Task: estimate the r²SCAN result for Ti<sub>3</sub>GaCN (space group P-3m1, No. 164).
Answer: mean Bader basin volume (Ti) 9.0 Å³, mean Bader basin volume (Ga) 21.6 Å³, mean Bader basin volume (C) 12.6 Å³ and mean Bader basin volume (N) 11.5 Å³

Task: estimate the r²SCAN result for Sc<sub>3</sub>Ni<sub>2</sub>Rh (space group P4/mmm, No. 123).
Answer: resistivity times mean free path along worst axis 11.9 ×10⁻¹⁶ Ω m²

Task: estimate the r²SCAN+rVV10 result for Li<sub>2</sub>C<sub>5</sub>O<sub>5</sub>·2H<sub>2</sub>O (space group C2/c, No. 15).
Answer: elastic constant (C44) 4.3 GPa, elastic constant (C55) 5.7 GPa, elastic constant (C66) 18.5 GPa, elastic constant (C15) 12.3 GPa, elastic constant (C25) 7.6 GPa and elastic constant (C35) -2.1 GPa

Task: estimate the r²SCAN+rVV10 result for Mg<sub>3</sub>SnSe<sub>4</sub> (space group I-42m, No. 121).
Answer: formation energy -1.07 eV per atom

Q: What does r²SCAN give for CoAsTe (space group Pmn21)?
A: The permittivity at 633 nm (ε1) is 20 and the permittivity at 633 nm (ε2) is 23.

Task: estimate the r²SCAN with spin–orbit coupling result for WCo<sub>7</sub> (space group Fm-3m, No. 225).
Answer: spin magnetisation 1.15 T

Task: estimate the r²SCAN result for Ag2PdPt3S8 (space group P2/m).
Answer: gap slope with pressure 10.7 meV/GPa, calculated gap slope with log volume -0.95 eV, calculated least direct gap slope with log volume -0.29 eV and hydrostatic bulk modulus 88.0 GPa

Task: estimate the r²SCAN result for Ag<sub>4</sub>AuGa<sub>4</sub> (space group I4/mmm, No. 139).
Answer: interband ε2 (3 eV) 8.9 and interband ε2 (5 eV) 3.2

Task: estimate the HSE06 result for K<sub>3</sub>PdH<sub>3</sub> (space group P4<sub>2</sub>/mnm, No. 136).
Answer: calculated least direct gap 2.49 eV and calculated band gap with spin-orbit coupling 2.46 eV

Q: What does r²SCAN give for Pt3In2Sb (space group Cmcm)?
A: The states at the Fermi level per eV per atom of its element (Pt 5d) is 0.23, the states at the Fermi level per eV per atom of its element (In 5s) is 0.074, the states at the Fermi level per eV per atom of its element (In 5p) is 0.37, the states at the Fermi level per eV per atom of its element (Sb 5s) is 0.065 and the states at the Fermi level per eV per atom of its element (Sb 5p) is 0.42.

Q: What does r²SCAN give for Ba<sub>3</sub>In<sub>7</sub>Sn<sub>4</sub> (space group C2/m, No. 12)?
A: The states at the Fermi level per eV per atom of its element (Ba 5d) is 0.36, the states at the Fermi level per eV per atom of its element (In 5s) is 0.11, the states at the Fermi level per eV per atom of its element (In 5p) is 0.26, the states at the Fermi level per eV per atom of its element (Sn 5s) is 0.074 and the states at the Fermi level per eV per atom of its element (Sn 5p) is 0.24.

Q: What does r²SCAN+rVV10 give for ReCO4N3H6 (space group P-1)?
A: The elastic constant (C44) is 9.0 GPa, the elastic constant (C55) is 13.4 GPa, the elastic constant (C66) is 15.1 GPa, the elastic constant (C14) is 2.2 GPa, the elastic constant (C15) is -0.5 GPa and the elastic constant (C16) is 4.9 GPa.

Task: estimate the r²SCAN result for HoCoSi<sub>2</sub> (space group Cmcm, No. 63).
Answer: states at the Fermi level 0.44 per eV per atom

Task: estimate the r²SCAN result for K<sub>2</sub>PtH<sub>4</sub> (space group P4<sub>2</sub>/mnm, No. 136).
Answer: electron density of states mass 1.9 m_e, effective density of conduction states at 300 K 6.6e+19 per cm³, distance to the next conduction band 0.24 eV, hole mass 25 m_e, hole density of states mass 26 m_e and effective density of valence states at 300 K 3.3e+21 per cm³

Task: estimate the r²SCAN+rVV10 shifted to the HSE06 gap result for MnAs2Se4 (space group C2/m).
Answer: calculated onset above band gap 0.30 eV, onset of direct absorption at 10 per μm 2.01 eV, direct absorption at 589 nm 16 per μm and efficiency of an ideal solar cell 0.5 μm thick by direct absorption 24.3 %

Q: What does r²SCAN give for SrCu2Al9 (space group I41/amd)?
A: The quadrupole coupling size (Cu) is 2.09 MHz and the highest NQR line (Cu) is 1.12 MHz.